Ge1 Te1 Zr2 (R3m) by r2SCAN+rVV10 => shear modulus 61 GPa, Young's modulus 153 GPa
S1 Sc2 (R-3m) by r2SCAN => shear modulus 35 GPa, Young's modulus 91 GPa
Al1 As8 Ga7 (F-43m) by r2SCAN => shear modulus 47 GPa, Young's modulus 117 GPa
In2 Ni1 Sn4 Y2 (Cmmm) by r2SCAN => shear modulus 41 GPa, Young's modulus 102 GPa
Sc2 Se1 Te1 (R3m) by r2SCAN => shear modulus 47 GPa, Young's modulus 117 GPa
Cu7 O19 V6 (P-1) by r2SCAN+U+rVV10 => shear modulus 33 GPa, Young's modulus 91 GPa
Sn1 Zn2 Zr1 (P4/mmm) by r2SCAN => shear modulus 63 GPa, Young's modulus 157 GPa
HfZr2N4 (Pnma) by r2SCAN => shear modulus 108 GPa, Young's modulus 272 GPa
MgV2O6 (Pnma) by r2SCAN => shear modulus 36 GPa, Young's modulus 98 GPa
K1 Na2 Sb1 (Fm-3m) by r2SCAN+rVV10 => shear modulus 16 GPa, Young's modulus 39 GPa
P1 Pt1 Sc1 (Pnma) by r2SCAN => shear modulus 69 GPa, Young's modulus 179 GPa
Ca1 Cd1 Ga1 (Pnma) by r2SCAN+rVV10 => shear modulus 34 GPa, Young's modulus 85 GPa
Ca3 Cu1 Si2 (Pnma) by r2SCAN+rVV10 => shear modulus 23 GPa, Young's modulus 60 GPa
Ge2 Hf1 O6 (C2/c) by r2SCAN+rVV10 => shear modulus 50 GPa, Young's modulus 125 GPa
ABW-type RbAlSiO4 by r2SCAN => shear modulus 31 GPa, Young's modulus 76 GPa
Cl4 Cu3 (I-42m) by r2SCAN => shear modulus 9 GPa, Young's modulus 25 GPa